DFT results

| Compound | Theory | R_Ga–C (reacting bond in reactant 1) [Å] | Mayer bond order in reactant 1 of the Ga–C bond involved in the reaction | Hirshfeld partial charge on the Ga atom of the first reactant [e] | Length of the reacting Al–H bond in the second reactant [Å] | Second-reactant Mayer bond order for the Al–H bond that undergoes reaction | q(Al) (Hirshfeld, second reactant) [e] |
|---|---|---|---|---|---|---|---|
| gas-phase ligand-exchange reaction GaH(CH₃)₂ + AlH₃ → GaH₂(CH₃) + AlH₂(CH₃) | ωB97X-D3(BJ) | 1.97 | 1.03 | 0.47 | 1.59 | 0.95 | 0.49 |